Computed values

1. rhombohedral Ge3Sn (R3m): rev-vdW-DF2 (remark: doubtful) N(E) within ~0.2 eV of EF 0.087 states/eV per atom
2. tetragonal PbSnCdSe3 (I4mm), on the lattice of PbSnCdS3: RPBE N(E) within ~0.2 eV of EF 0.075 states/eV per atom
3. orthorhombic GaBNSb (Pmm2), on the lattice of AlBNSb: r2SCAN N(E) within ~0.2 eV of EF 0.252 states/eV per atom
4. In4P2NSb (R3m), +1% biaxial strain in the (0001) plane: PBEsol N(E) within ~0.2 eV of EF 0.126 states/eV per atom, strain-induced change in total energy 1.590 meV atom⁻¹, average in-plane stress (σxx + σyy)/2 (tensile > 0) 1.099 GPa
5. Li4CoZnIn2 (R3m): PBE N(E) within ~0.2 eV of EF 0.448 states/eV per atom
6. tetragonal CoAgAl (I4mm): revPBE N(E) within ~0.2 eV of EF 0.515 states/eV per atom, Fermi-surface average of vF 4.095 10⁵ m/s
7. rhombohedral MgZn (R-3m): PBE N(E) within ~0.2 eV of EF 0.387 states/eV per atom, Fermi-surface average of vF 11.43 10⁵ m/s, energy relative to the P63/mmc phase 76.21 meV atom⁻¹
8. cubic Cd3GaN (Pm-3m): PBE N(E) within ~0.2 eV of EF 0.616 states/eV per atom, polycrystalline shear modulus in the Voigt-Reuss-Hill approximation 12.02 GPa, Young's modulus E in the Hill approximation 33.85 GPa, second-order elastic constant C11 75.36 GPa, second-order elastic constant C12 54.48 GPa, second-order elastic constant C44 13.21 GPa